Calculated properties

The reaction [I]* + HfCp(NMe2)3 → NMe2* + [I]Hf(C5H5)(NMe2)2 (HfCp(NMe2)3 = (cyclopentadienyl)tris(dimethylamido)hafnium) at a full inhibitor layer of iodoethane (bound by EtI → C2H5* + I*; 1.7 per nm²) on a-HfO₂ with a surface OH coverage of 6.7 per nm² (lateral cell area: 1.19 nm²) was studied in ωB97M-V//r2SCAN+rVV10 (remark: not checked against measurements; one patch of a glass that a learned potential made), where its reaction energy to the adsorbed products, relative to the separated reactants equals -1.02 eV. The band of the antisymmetric Hf-Cl stretch of Cl bonded to Hf (2 modes per cell) at the reacting site after the step Si-H* + HfCl4 → Si-HfCl3* + HCl on H-passivated Si(110) surface with one H bonded to each top-layer Si (lateral cell size 1.3 nm²) was studied in rev-vdW-DF2 (remark: the product may have lower forms), where its average bond length for the stretching mode equals 2.309 Å.